First-principles data

formula  space group  case  functional  result
TiN/HfO2(1.8 nm)/SiO2(0.7 nm) MOS structure whose oxygen plane contains 2 N  -  -  Ours   (LDA)  gate-source threshold voltage 0.0308 V; log10 of the gate leakage J_leak -2.73 A/cm²; channel sheet density Ns 10.6 10¹²/cm²; effective work function (EWF) 4.24 eV; work of separation per unit area 6.32 J/m2
LiBiO2  P4/nmm  -  HSE06  theoretical minimum direct band gap 1.67 eV
rhombohedral Tl2BaXeSe2  R-3m, No. 166  -  r²SCAN+rVV10  volume per atom 39.9 Å3/atom
rhombohedral HgSnF6  R-3, No. 148  (01-12)-oriented surface  rev-vdW-DF2  ionization potential 9.64 eV